Compound & Space group & Method & Remark & Result \\
\hline
A15 Mo3Pt & - & r²SCAN & - & small-sphere absorption in water over the 400–700 nm range 8.0 μm²/μm³; small-sphere absorption in water over the 700–1350 nm range 2.8 μm²/μm³ \\
Rh2Pt9Au & P4/mmm & r²SCAN & - & magnetisation μ_0M 0.42 T; spin polarisation at the Fermi level -33 % \\
HfZr3As4 & P3m1 & r²SCAN & - & first-neighbor distance r(Hf–As) 2.65 angstrom; first-neighbor distance r(Zr–As) 2.67 angstrom \\
CuZn3W4O16 & P2 & r²SCAN & elastically unstable & elastic modulus c44 0.0 GPa; elastic modulus c55 74.5 GPa; elastic modulus c66 38.8 GPa; elastic modulus c15 -18.8 GPa; elastic modulus c25 -6.0 GPa; elastic modulus c35 -19.5 GPa \\
Y5Ir2Bi & I4/mcm & r²SCAN & - & ρλ figure of merit along the worst transport axis 26.7 ×10⁻¹⁶ Ω m²; charge-current spin polarization P_j -18 % \\
LiIn2NpCl6 & C2/m & r²SCAN+rVV10 shifted to the HSE06 gap & - & refractive index n (λ → ∞) 1.95; ε_∞ 3.78; refractive index at 589 nm 2.01; long-wavelength birefringence 0.044; birefringence at a wavelength of 589 nm 0.055; ν_d 21 \\
LaBi2Sb2 & Cmcm & r²SCAN+rVV10 & - & theoretical band gap in the presence of spin-orbit coupling 0.00 eV \\
Ho6Ni2Ga & Immm & r²SCAN & - & Ga 4p orbital occupancy per atom 2.5; gallium 4p band centre (filled states only, Fermi level at zero) -1.84 eV \\
Sn3Se2S & Immm & r²SCAN+rVV10 & - & sulfur 3p band centre (filled states only, Fermi level at zero) -3.89 eV \\
Cu3TeS4 & Pmn21 & r²SCAN & - & imaginary dielectric function ε_2 (interband only) at 0.5 eV 13; imaginary dielectric function ε_2 (interband only) at 0.75 eV 4.3; imaginary dielectric function ε_2 (interband only) at 1 eV 6.2; imaginary dielectric function ε_2 (interband only) at 1.25 eV 18; imaginary dielectric function ε_2 (interband only) at 1.5 eV 14; imaginary dielectric function ε_2 (interband only) at 2 eV 15 \\
Rb4Fe2S5 & P-1 & r²SCAN+rVV10 shifted to the HSE06 gap & - & n(589 nm) at 41° from the b axis 2.13; principal refractive index at 589 nm (32° from a) 2.18; n(589 nm) at 40° from c 2.39 \\
KCr5Te8 & C2/m & r²SCAN+rVV10 & - & elastic modulus c44 23.0 GPa; elastic modulus c55 21.6 GPa; elastic modulus c66 21.7 GPa; elastic modulus c15 4.7 GPa; elastic modulus c25 3.5 GPa; elastic modulus c35 6.3 GPa \\